Calculated properties

With r2SCAN+U, we obtain for YCoB2O6 (P212121) a net moment of 0.00 μB per atom.
With r2SCAN+rVV10, we obtain for Na19Sm13Bi8O40 (P1) (remark: 4f moments left out) a net moment of 0.00 μB per atom.
With HSE06 hybrid DFT, we obtain for Fe2AlVO6 (No. 146) a net moment of 0.80 μB per atom.
With r2SCAN meta-GGA, we obtain for calcite-type indium(III) borate a net moment of 0.00 μB per atom.
With r2SCAN+U+rVV10, we obtain for Ga3TiO6 (No. 2) a net moment of 0.00 μB per atom.
Calculations on CeCoPN (No. 129) with r2SCAN+rVV10 (remark: the magnetic order is undecided) yield a net moment of 0.14 μB per atom.
With r2SCAN meta-GGA, we obtain for Mn2IrPd (No. 139) a net moment of 0.00 μB per atom.
Calculations on Ca2Cu5CoO8 (P-4m2) with r2SCAN+U yield a net moment of 0.00 μB per atom.